Computed values

O7RaRb2U2 [No. 139] by r²SCAN+U → electron density of states mass 9.0 m_e, effective density of conduction states at 300 K 6.8e+20 per cm³, distance to the next conduction band of its spin 0.00 eV, hole density of states mass 38 m_e, effective density of valence states at 300 K 5.8e+21 per cm³, distance to the next valence band of its spin 0.00 eV
C5H8O4 [C2/c] by r²SCAN+rVV10 → electron density of states mass 12 m_e, effective density of conduction states at 300 K 1e+21 per cm³, distance to the next conduction band 0.04 eV, hole mass 2.6 m_e, hole density of states mass 7.8 m_e, effective density of valence states at 300 K 5.5e+20 per cm³
O6PtRb2Y2 [No. 12] by r2SCAN → electron density of states mass 11 m_e, effective density of conduction states at 300 K 8.7e+20 per cm³, distance to the next conduction band 0.00 eV, hole mass 6.6 m_e, hole density of states mass 9.9 m_e, effective density of valence states at 300 K 7.8e+20 per cm³
Cl6NaPbRb [No. 149] by r²SCAN+rVV10 → electron density of states mass 1.4 m_e, effective density of conduction states at 300 K 4e+19 per cm³, distance to the next conduction band 4.82 eV, hole mass 23 m_e, hole density of states mass 23 m_e, effective density of valence states at 300 K 2.8e+21 per cm³
Fe2Na4O5 [No. 14] by r²SCAN+U → electron density of states mass 0.73 m_e, effective density of conduction states at 300 K 1.6e+19 per cm³, distance to the next conduction band of its spin 0.25 eV, hole mass 4.8 m_e, hole density of states mass 4.5 m_e, effective density of valence states at 300 K 2.4e+20 per cm³
C13H9Cu2IN4 [No. 11] by r²SCAN+rVV10 → electron density of states mass 1.8 m_e, effective density of conduction states at 300 K 6.1e+19 per cm³, distance to the next conduction band 0.00 eV, hole mass 6.4 m_e, hole density of states mass 8.7 m_e, effective density of valence states at 300 K 6.4e+20 per cm³
NaBi2OsO6 [R3] by r2SCAN → electron density of states mass 5.6 m_e, effective density of conduction states at 300 K 3.3e+20 per cm³, distance to the next conduction band of its spin 0.10 eV, hole mass 4.2 m_e, hole density of states mass 4.7 m_e, effective density of valence states at 300 K 2.6e+20 per cm³
Cl8K2MoTl [No. 10] by r²SCAN+U+rVV10 → electron density of states mass 2.9 m_e, effective density of conduction states at 300 K 1.2e+20 per cm³, distance to the next conduction band of its spin 0.20 eV, hole mass 32 m_e, hole density of states mass 13 m_e, effective density of valence states at 300 K 1.1e+21 per cm³
CrCuS4Sn [No. 74] by r2SCAN → electron density of states mass 0.61 m_e, effective density of conduction states at 300 K 1.2e+19 per cm³, distance to the next conduction band of its spin 0.13 eV, hole mass 1.3 m_e, hole density of states mass 1.8 m_e, effective density of valence states at 300 K 5.8e+19 per cm³
Fe2KO8P2 [No. 14] by r²SCAN+U → electron density of states mass 32 m_e, effective density of conduction states at 300 K 4.6e+21 per cm³, distance to the next conduction band of its spin 0.00 eV, hole density of states mass 23 m_e, effective density of valence states at 300 K 2.8e+21 per cm³, distance to the next valence band of its spin 0.39 eV
CsF4RbTl2 [No. 10] by r2SCAN → electron density of states mass 0.53 m_e, effective density of conduction states at 300 K 9.7e+18 per cm³, distance to the next conduction band 0.18 eV, hole mass 3.3 m_e, hole density of states mass 4.2 m_e, effective density of valence states at 300 K 2.1e+20 per cm³
Ag2S2Se2SiSr [No. 5] by r2SCAN → electron density of states mass 0.27 m_e, effective density of conduction states at 300 K 3.5e+18 per cm³, distance to the next conduction band 1.44 eV, hole mass 0.40 m_e, hole density of states mass 0.42 m_e, effective density of valence states at 300 K 6.9e+18 per cm³